Relaxed structures from a DFT study of Hf(NH3)Cp adsorbed on Hf/N-terminated HfN(100)

They can include metastable forms and reference structures, such as a clean host or a free molecule. Learned potentials proposed many of the starting structures, and made any amorphous part.

A slab (C5H8Hf41N41), relaxed in rev-vdW-DF2 with the first 40 atoms held:
95
Lattice="10.1277 0 0 0 10.1277 0 0 0 25" pbc="T T F"
N 0.01 0 6
Hf 5.074 0 6
N 3.048 1.013 6
Hf 8.112 1.013 6
Hf 1.023 2.026 6
N 6.087 2.026 6
Hf 4.061 3.038 6
N 9.125 3.038 6
N 2.035 4.051 6
Hf 7.099 4.051 6
Hf 0.01 5.064 6
N 5.074 5.064 6
Hf 3.048 6.077 6
N 8.112 6.077 6
N 1.023 7.089 6
Hf 6.087 7.089 6
N 4.061 8.102 6
Hf 9.125 8.102 6
Hf 2.035 9.115 6
N 7.099 9.115 6
Hf 0.01 0 8.265
N 5.074 0 8.265
Hf 3.048 1.013 8.265
N 8.112 1.013 8.265
N 1.023 2.026 8.265
Hf 6.087 2.026 8.265
N 4.061 3.038 8.265
Hf 9.125 3.038 8.265
Hf 2.035 4.051 8.265
N 7.099 4.051 8.265
N 0.01 5.064 8.265
Hf 5.074 5.064 8.265
N 3.048 6.077 8.265
Hf 8.112 6.077 8.265
Hf 1.023 7.089 8.265
N 6.087 7.089 8.265
Hf 4.061 8.102 8.265
N 9.125 8.102 8.265
N 2.035 9.115 8.265
Hf 7.099 9.115 8.265
Hf 5.067 0.027 10.512
Hf 8.098 1.024 10.526
Hf 1.044 2.031 10.523
Hf 7.079 4.044 10.526
Hf 0.018 5.06 10.518
Hf 3.051 6.056 10.53
Hf 6.082 7.083 10.52
Hf 9.122 8.102 10.519
Hf 2.04 9.133 10.522
N 7.091 9.119 10.549
N 0.004 0.004 10.556
N 3.05 1.016 10.597
N 6.084 2.03 10.598
Hf 4.061 3.035 10.594
N 9.126 3.04 10.559
N 2.042 4.041 10.565
N 5.072 5.053 10.568
N 8.112 6.069 10.55
N 1.026 7.096 10.556
N 4.058 8.111 10.559
Hf 9.121 3.044 12.709
Hf 8.122 6.086 12.707
Hf 1.012 7.105 12.711
Hf 4.062 8.096 12.701
Hf 7.108 9.094 12.693
N 5.079 10.111 12.741
Hf 10.12 10.126 12.703
N 0.99 2.007 12.794
N 4.061 3.037 12.782
Hf 1.97 4.094 12.784
N 7.132 4.057 12.797
Hf 5.111 5.133 12.786
N 3.034 6.115 12.821
N 2.028 9.116 12.844
Hf 3.021 0.991 12.867
N 8.116 1.014 12.852
Hf 6.115 2.019 12.871
N 10.122 5.075 12.855
N 6.091 7.108 12.856
N 9.123 8.106 12.853
H 6.167 0.728 15.018
Hf 3.999 3.207 14.958
H 3.718 10.051 15.011
C 3.912 0.979 15.284
C 5.384 1.461 15.29
H 3.136 5.811 15.656
N 3.392 5.051 16.299
C 3.328 1.501 16.546
C 5.535 2.223 16.556
H 2.309 1.314 16.877
H 6.465 2.672 16.898
H 2.577 4.869 16.896
H 4.163 5.396 16.884
C 4.329 2.166 17.281
H 4.157 2.678 18.229

A slab (C5H8Hf41N41), relaxed in rev-vdW-DF2 with the first 40 atoms held:
95
Lattice="10.1277 0 0 0 10.1277 0 0 0 25" pbc="T T F"
N 0.01 0 6
Hf 5.074 0 6
N 3.048 1.013 6
Hf 8.112 1.013 6
Hf 1.023 2.026 6
N 6.087 2.026 6
Hf 4.061 3.038 6
N 9.125 3.038 6
N 2.035 4.051 6
Hf 7.099 4.051 6
Hf 0.01 5.064 6
N 5.074 5.064 6
Hf 3.048 6.077 6
N 8.112 6.077 6
N 1.023 7.089 6
Hf 6.087 7.089 6
N 4.061 8.102 6
Hf 9.125 8.102 6
Hf 2.035 9.115 6
N 7.099 9.115 6
Hf 0.01 0 8.265
N 5.074 0 8.265
Hf 3.048 1.013 8.265
N 8.112 1.013 8.265
N 1.023 2.026 8.265
Hf 6.087 2.026 8.265
N 4.061 3.038 8.265
Hf 9.125 3.038 8.265
Hf 2.035 4.051 8.265
N 7.099 4.051 8.265
N 0.01 5.064 8.265
Hf 5.074 5.064 8.265
N 3.048 6.077 8.265
Hf 8.112 6.077 8.265
Hf 1.023 7.089 8.265
N 6.087 7.089 8.265
Hf 4.061 8.102 8.265
N 9.125 8.102 8.265
N 2.035 9.115 8.265
Hf 7.099 9.115 8.265
Hf 8.12 0.994 10.527
Hf 1.017 2.015 10.518
Hf 4.06 3.042 10.524
Hf 7.102 4.063 10.522
Hf 0.002 5.076 10.518
Hf 3.045 6.076 10.514
Hf 6.108 7.091 10.527
Hf 2.017 9.118 10.517
Hf 5.084 10.126 10.521
N 0.006 -0.001 10.577
N 3.053 1.01 10.561
N 6.09 2.029 10.552
N 9.125 3.035 10.561
N 2.027 4.049 10.557
N 5.077 5.069 10.555
N 8.117 6.078 10.58
N 1.016 7.093 10.56
N 4.061 8.103 10.558
Hf 9.123 8.104 10.624
N 7.1 9.111 10.555
Hf 3.057 1.023 12.712
Hf 6.083 2.044 12.697
Hf 9.127 3.038 12.71
Hf 2.044 4.044 12.713
Hf 5.058 5.057 12.711
Hf 1.063 7.067 12.746
Hf 4.057 8.093 12.702
Hf 0.041 0.036 12.822
N 5.063 0.007 12.817
N 8.101 1.042 12.809
N 0.018 5.027 12.798
Hf 8.098 6.03 12.824
N 3.057 6.073 12.846
N 6.059 7.082 12.809
N 9.132 8.096 12.811
N 2.069 9.129 12.799
Hf 7.073 9.132 12.773
N 1.03 2.03 12.856
N 4.064 3.038 12.851
N 7.099 4.044 12.859
H 6.171 9.576 14.859
Hf 9.161 8.095 14.974
C 7.006 9.159 15.448
H 8.225 0.873 15.889
H 6.28 7.069 15.86
H 1.048 6.32 15.976
H 1.685 7.838 15.96
C 6.959 7.88 16.107
C 7.99 9.966 16.122
N 0.847 7.299 16.225
H 0.748 7.351 17.25
C 7.894 7.913 17.167
C 8.524 9.193 17.177
H 8.113 7.084 17.838
H 9.31 9.515 17.857

A slab (C5H8Hf41N41), relaxed in rev-vdW-DF2 with the first 40 atoms held:
95
Lattice="10.1277 0 0 0 10.1277 0 0 0 25" pbc="T T F"
N 0.01 0 6
Hf 5.074 0 6
N 3.048 1.013 6
Hf 8.112 1.013 6
Hf 1.023 2.026 6
N 6.087 2.026 6
Hf 4.061 3.038 6
N 9.125 3.038 6
N 2.035 4.051 6
Hf 7.099 4.051 6
Hf 0.01 5.064 6
N 5.074 5.064 6
Hf 3.048 6.077 6
N 8.112 6.077 6
N 1.023 7.089 6
Hf 6.087 7.089 6
N 4.061 8.102 6
Hf 9.125 8.102 6
Hf 2.035 9.115 6
N 7.099 9.115 6
Hf 0.01 0 8.265
N 5.074 0 8.265
Hf 3.048 1.013 8.265
N 8.112 1.013 8.265
N 1.023 2.026 8.265
Hf 6.087 2.026 8.265
N 4.061 3.038 8.265
Hf 9.125 3.038 8.265
Hf 2.035 4.051 8.265
N 7.099 4.051 8.265
N 0.01 5.064 8.265
Hf 5.074 5.064 8.265
N 3.048 6.077 8.265
Hf 8.112 6.077 8.265
Hf 1.023 7.089 8.265
N 6.087 7.089 8.265
Hf 4.061 8.102 8.265
N 9.125 8.102 8.265
N 2.035 9.115 8.265
Hf 7.099 9.115 8.265
Hf 8.122 1.007 10.518
Hf 1.02 2.007 10.517
Hf 4.062 3.035 10.514
Hf 7.096 4.05 10.524
Hf 0.012 5.074 10.521
Hf 3.047 6.098 10.527
Hf 6.075 7.092 10.522
Hf 9.144 8.11 10.527
Hf 5.062 10.119 10.518
N 3.045 1.006 10.56
N 6.089 2.017 10.557
N 9.127 3.043 10.56
N 2.035 4.051 10.557
N 5.069 5.067 10.555
N 8.109 6.08 10.552
N 1.027 7.09 10.555
N 4.06 8.107 10.579
Hf 2.034 9.113 10.624
N 7.103 9.115 10.562
N 0.011 10.124 10.578
Hf 3.07 1.053 12.746
Hf 6.094 2.034 12.714
Hf 9.115 3.047 12.712
Hf 2.044 4.046 12.701
Hf 5.081 5.048 12.711
Hf 8.094 6.073 12.697
Hf 7.1 9.117 12.71
N 5.11 0.008 12.799
Hf 10.103 0.032 12.823
N 1.008 2.059 12.799
N 4.065 3.047 12.846
N 0.004 5.053 12.817
N 3.056 6.048 12.808
Hf 1.005 7.063 12.773
Hf 4.108 8.087 12.823
N 9.096 8.092 12.81
N 2.042 9.122 12.811
N 8.107 1.02 12.856
N 7.1 4.054 12.851
N 6.094 7.089 12.859
H 0.55 6.166 14.859
Hf 2.05 9.146 14.974
C 0.977 6.997 15.448
H 3.066 6.257 15.843
H 9.274 8.226 15.907
H 3.89 0.968 15.964
H 2.398 1.666 15.976
C 2.26 6.939 16.098
C 0.181 7.984 16.131
N 2.906 0.804 16.225
C 2.24 7.87 17.162
C 0.965 8.507 17.183
H 2.866 0.699 17.25
H 3.076 8.081 17.828
H 0.652 9.293 17.869

A slab (C5H8Hf41N41), relaxed in rev-vdW-DF2 with the first 40 atoms held:
95
Lattice="10.1277 0 0 0 10.1277 0 0 0 25" pbc="T T F"
N 0.01 0 6
Hf 5.074 0 6
N 3.048 1.013 6
Hf 8.112 1.013 6
Hf 1.023 2.026 6
N 6.087 2.026 6
Hf 4.061 3.038 6
N 9.125 3.038 6
N 2.035 4.051 6
Hf 7.099 4.051 6
Hf 0.01 5.064 6
N 5.074 5.064 6
Hf 3.048 6.077 6
N 8.112 6.077 6
N 1.023 7.089 6
Hf 6.087 7.089 6
N 4.061 8.102 6
Hf 9.125 8.102 6
Hf 2.035 9.115 6
N 7.099 9.115 6
Hf 0.01 0 8.265
N 5.074 0 8.265
Hf 3.048 1.013 8.265
N 8.112 1.013 8.265
N 1.023 2.026 8.265
Hf 6.087 2.026 8.265
N 4.061 3.038 8.265
Hf 9.125 3.038 8.265
Hf 2.035 4.051 8.265
N 7.099 4.051 8.265
N 0.01 5.064 8.265
Hf 5.074 5.064 8.265
N 3.048 6.077 8.265
Hf 8.112 6.077 8.265
Hf 1.023 7.089 8.265
N 6.087 7.089 8.265
Hf 4.061 8.102 8.265
N 9.125 8.102 8.265
N 2.035 9.115 8.265
Hf 7.099 9.115 8.265
N 3.051 1.01 10.549
Hf 8.116 1.013 10.516
Hf 1.025 2.035 10.52
Hf 4.054 3.065 10.521
N 2.042 4.063 10.543
Hf 7.085 4.061 10.518
Hf 0.032 5.07 10.523
Hf 6.058 7.084 10.533
Hf 9.137 8.096 10.523
Hf 2.045 9.086 10.53
Hf 5.066 10.105 10.523
N 6.081 2.017 10.563
N 9.118 3.046 10.552
N 5.069 5.066 10.574
Hf 3.051 6.079 10.627
N 8.109 6.078 10.561
N 1.024 7.081 10.575
N 4.056 8.099 10.57
N 7.103 9.111 10.553
N 0.018 10.125 10.556
Hf 0.003 0.013 12.709
Hf 3.043 1.011 12.691
Hf 6.091 2.018 12.712
Hf 9.107 3.027 12.703
Hf 8.114 6.075 12.71
Hf 7.121 9.118 12.698
N 5.084 0.023 12.804
N 8.111 1.009 12.838
N 4.078 2.995 12.787
Hf 1.986 3.963 12.773
Hf 5.125 5.045 12.811
N 10.09 5.046 12.79
N 3.04 6.062 12.833
Hf 0.977 7.124 12.813
N 6.115 7.108 12.819
N 2.03 9.142 12.817
N 1.008 2.002 12.865
N 7.106 4.045 12.858
Hf 4.088 8.145 12.854
N 9.118 8.102 12.86
Hf 2.91 5.774 14.923
N 4.331 8.696 15.193
H 4.794 9.62 15.235
H 4.902 8.025 15.72
H 3.432 8.761 15.685
H 1.876 3.149 16.409
C 2.254 4.129 16.685
H 0.388 5.366 16.826
H 4.469 3.799 16.853
C 3.616 4.467 16.937
C 1.467 5.29 16.934
C 3.661 5.828 17.348
C 2.334 6.332 17.348
H 4.556 6.37 17.646
H 2.027 7.339 17.625

A slab (C5H8Hf41N41), relaxed in rev-vdW-DF2 with the first 40 atoms held:
95
Lattice="10.1277 0 0 0 10.1277 0 0 0 25" pbc="T T F"
N 0.01 0 6
Hf 5.074 0 6
N 3.048 1.013 6
Hf 8.112 1.013 6
Hf 1.023 2.026 6
N 6.087 2.026 6
Hf 4.061 3.038 6
N 9.125 3.038 6
N 2.035 4.051 6
Hf 7.099 4.051 6
Hf 0.01 5.064 6
N 5.074 5.064 6
Hf 3.048 6.077 6
N 8.112 6.077 6
N 1.023 7.089 6
Hf 6.087 7.089 6
N 4.061 8.102 6
Hf 9.125 8.102 6
Hf 2.035 9.115 6
N 7.099 9.115 6
Hf 0.01 0 8.265
N 5.074 0 8.265
Hf 3.048 1.013 8.265
N 8.112 1.013 8.265
N 1.023 2.026 8.265
Hf 6.087 2.026 8.265
N 4.061 3.038 8.265
Hf 9.125 3.038 8.265
Hf 2.035 4.051 8.265
N 7.099 4.051 8.265
N 0.01 5.064 8.265
Hf 5.074 5.064 8.265
N 3.048 6.077 8.265
Hf 8.112 6.077 8.265
Hf 1.023 7.089 8.265
N 6.087 7.089 8.265
Hf 4.061 8.102 8.265
N 9.125 8.102 8.265
N 2.035 9.115 8.265
Hf 7.099 9.115 8.265
Hf 8.109 0.995 10.517
Hf 1.024 2.022 10.514
Hf 4.058 3.037 10.524
Hf 7.101 4.061 10.521
Hf 0.009 5.085 10.527
Hf 3.036 6.08 10.522
Hf 6.106 7.097 10.527
Hf 2.023 9.107 10.518
Hf 5.084 10.122 10.518
N 3.05 1.004 10.557
N 6.089 2.03 10.561
N 9.124 3.038 10.557
N 2.03 4.054 10.555
N 5.07 5.067 10.552
N 8.116 6.077 10.555
N 1.021 7.094 10.58
N 4.064 8.102 10.561
Hf 9.123 8.1 10.624
N 7.1 9.111 10.578
N 0.006 10.121 10.56
Hf 0.032 0.04 12.746
Hf 3.055 1.021 12.713
Hf 6.077 2.034 12.712
Hf 9.133 3.034 12.701
Hf 2.042 4.035 12.711
Hf 5.056 5.06 12.697
Hf 4.062 8.105 12.71
N 8.098 1.046 12.799
N 1.026 2.034 12.846
N 7.092 4.04 12.817
N 0.017 5.036 12.809
Hf 8.094 6.051 12.773
Hf 1.069 7.075 12.823
N 6.057 7.078 12.81
N 9.131 8.109 12.811
N 2.072 9.123 12.798
Hf 7.064 9.146 12.822
N 5.069 0.008 12.856
N 4.062 3.041 12.851
N 3.055 6.076 12.859
H 7.636 5.155 14.858
Hf 9.133 8.137 14.974
C 8.061 5.987 15.447
H 0.022 5.249 15.847
H 6.228 7.214 15.901
H 0.779 0.036 15.962
H 9.381 0.653 15.98
C 9.342 5.931 16.1
C 7.263 6.973 16.127
N 9.935 9.947 16.227
C 9.32 6.864 17.162
C 8.044 7.5 17.18
H 9.904 9.838 17.252
H 0.026 7.077 17.829
H 7.729 8.286 17.864
